DFT results

compound & symmetry & method & electron-phonon resistivity at 300 K [uOhm cm] \\
\hline
Ti$_4$CAs$_2$N & P$\bar{3}$m1, no. 164 & DFT (r2SCAN) & 39 \\
NiAlGe & F$\bar{4}$3m, no. 216 & DFT-PBEsol & 7 \\